Computed values

compound  symmetry  case  method  result
GaNbNi6  P-6m2, no. 187  -  r²SCAN  wavelength (dip in reflectance) 460 nm; reflectance (dip in reflectance) 60 %
Ba3SrTe4  Cmmm  -  r2SCAN+rVV10  distance to the next valence band 0.00 eV
Ga2In5  P-1, no. 2  -  r²SCAN  elastic constant (C44) 11.2 GPa; elastic constant (C55) 11.1 GPa; elastic constant (C66) 7.7 GPa; elastic constant (C14) -3.7 GPa; elastic constant (C15) 0.0 GPa; elastic constant (C16) -0.6 GPa
Au3K7O2  I4/mmm, no. 139  -  r²SCAN  electron density of states mass 1.9 m_e; effective density of conduction states at 300 K 6.6e+19 per cm³; distance to the next conduction band 0.25 eV; hole mass 2.3 m_e; hole density of states mass 8.0 m_e; effective density of valence states at 300 K 5.7e+20 per cm³
Nb2Si  P-62m  -  r²SCAN  mean Bader basin volume (Nb) 15.7 Å³; mean Bader basin volume (Si) 18.1 Å³
Ga2IrLaNi  P4/nmm, no. 129  193Ir Mössbauer spectrum  r²SCAN  isomer shift against Ir metal (Ir) 0.02 mm/s
GaIn2Zn  P4/mmm, no. 123  -  r²SCAN  quadrupole coupling size (Ga) 2.34 MHz; highest NQR line (Ga) 1.17 MHz
Mg4Sc  I4/m, no. 87  -  r²SCAN  interband ε2 (3 eV) 11; interband ε2 (5 eV) 2.0
AuPd2Zr2  Cmcm, no. 63  -  r²SCAN  absorption of a small sphere in water (400 to 700 nm) 13 μm²/μm³; absorption of a small sphere in water (700 to 1350 nm) 7.4 μm²/μm³
CsBaVS4  P21/m  -  r2SCAN+rVV10  quadrupole coupling size (Ba) 39.7 MHz; highest NQR line (Ba) 22.8 MHz; field gradient Vzz (V) -1.77 ×10²¹ V/m²; field gradient's asymmetry (V) 0.70; quadrupole coupling size (V) 2.22 MHz; highest NQR line (V) 0.452 MHz
BiGe3La2Pt4  P-4m2, no. 115  -  r²SCAN  electrons per atom (filled shells, La 5d) 2.1; band centre from the Fermi level (filled shells, La 5d) -2.72 eV; electrons per atom (filled shells, La 4f) 0.2; band centre from the Fermi level (filled shells, La 4f) -2.15 eV; electrons per atom (filled shells, Pt 5d) 9.0; band centre from the Fermi level (filled shells, Pt 5d) -3.65 eV
AlLa8Zn2  C2/m, no. 12  -  r²SCAN  interband ε2 (0.5 eV) 96; interband ε2 (0.75 eV) 69; interband ε2 (1 eV) 53; interband ε2 (1.25 eV) 43; interband ε2 (1.5 eV) 34; interband ε2 (2 eV) 24
CoRb2Se2  Ibam, no. 72  -  r2SCAN+rVV10  hole mass (along c) 1.2 m_e
BaCuZnP2  C2/m  -  r²SCAN  mean Bader charge (Ba) 1.33 e; mean Bader charge (Cu) 0.28 e; mean Bader charge (Zn) 0.54 e; mean Bader charge (P) -1.07 e
Ba2AsN2  C2/m  -  r2SCAN+rVV10 shifted to the HSE06 gap  refractive index at 589 nm (at 5° from c) 2.05; refractive index at 589 nm (nearly perpendicular to the bc plane) 3.41; refractive index at 589 nm (along b) 3.50
LuY3O6  C2  -  r²SCAN  mean Bader charge (Lu) 2.18 e; mean Bader charge (Y) 2.21 e; mean Bader charge (O) -1.47 e
Al3Ba4Ga2  C2/m, no. 12  -  r²SCAN  log moment slope with log volume 0.96; hydrostatic bulk modulus 22.6 GPa
B2Se4Sr  P21/c, no. 14  -  r²SCAN  formation energy -0.81 eV/atom
At2FrK  R-3m, no. 166  -  r2SCAN+rVV10  hole mass (in the ab plane) 2.3 m_e; hole mass (along c) 2.2 m_e
CaPRu  P4/nmm, no. 129  -  r²SCAN  interband ε2 (0.5 eV) 12; interband ε2 (0.75 eV) 7.6; interband ε2 (1 eV) 15; interband ε2 (1.25 eV) 26; interband ε2 (1.5 eV) 16; interband ε2 (2 eV) 14
B2BaKO6Y  R3m, no. 160  -  r²SCAN  energy above hull 0.0 meV/atom; cohesive energy 6.36 eV/atom; density 4.21 g/cm³
AsBa6NSb2  P21/c, no. 14  -  r2SCAN+rVV10  electron mass (along b) 0.47 m_e; electron mass (at 6° from the normal to the ab plane) 0.92 m_e; electron mass (at 6° from a) 1.2 m_e
LaLiSb2  P4/nmm, no. 129  -  r2SCAN+rVV10  states at the Fermi level 0.20 per eV per atom
ferric titanate (Fe2TiO5)  C2/c, no. 15  -  r2SCAN+U  mean Bader charge (Fe) 1.92 e; mean Bader charge (Ti) 2.41 e; mean Bader charge (O) -1.25 e